Q: What does r²SCAN+rVV10 give for Sc6SiS5 (C2/m)?
A: The volume per atom is 18 Å^3/atom.

Task: estimate the HSEsol result for NaCu11Nb4Te16 (I-42m).
Answer: volume per atom 27 Å^3/atom